Simulation summary

According to DFT (r2SCAN), orthorhombic MnPW (Pnma, No. 62) has a ρ of 11.90 g/cm³, a decomposition energy (negative if stable) of 109 meV atom⁻¹, a cohesive energy per atom of 5.17 eV atom⁻¹ and a density of states at the Fermi level of 0.64 per eV per atom.